Compound, Symmetry, Theory, Remark, Magnetic moment [μB per atom]
cubic Ba4GdCu3O9, Pm-3n, r2SCAN meta-GGA, the magnetic order is undecided, 0.4
monoclinic RuPSe, P21/c, r2SCAN meta-GGA, -, 0.0
trigonal CaMg2P2, P-3m1, r2SCAN+rVV10, -, 0.0
FeIn(BO3)2, R-3, r2SCAN+U, -, 0.0
orthorhombic CaLaGe2, Amm2, r2SCAN meta-GGA, -, 0.0
ZrFe3Ge2, P6/mmm, r2SCAN meta-GGA, -, 0.0
orthorhombic W3MnB3, Cmcm, r2SCAN meta-GGA, the magnetic order is undecided, 0.3
ScAg2, I4/mmm, r2SCAN meta-GGA, -, 0.0